the fluorine adatom on graphene was studied in r²SCAN+rVV10, where its minimum adatom–C distance in the ground-state adsorption geometry equals 1.52 Å, its vertical adatom height in the most favourable adsorption site, referenced to the clean surface's outermost atom equals 1.97 Å, its Bader charge in the most favourable adsorption site equals -0.60 e and its Hirshfeld spin moment (absolute value) of the adsorbed atom at its global-minimum adsorption site equals 0.02 Bohr magnetons. Within r²SCAN+rVV10, a single tungsten adatom on the (0001) surface of ruthenium with quarter-monolayer carbon coverage (remark: the adatom is metastable, as it's lower once it enters or rearranges the surface; the added element's arrangement is assumed) is found to have a minimum adatom–C distance in the ground-state adsorption geometry of 1.95 Å, a vertical adatom height in the most favourable adsorption site, referenced to the clean surface's outermost atom of 0.96 Å, a Bader charge in the most favourable adsorption site of 1.13 e and a Hirshfeld spin moment (absolute value) of the adsorbed atom at its global-minimum adsorption site of 0.00 Bohr magnetons.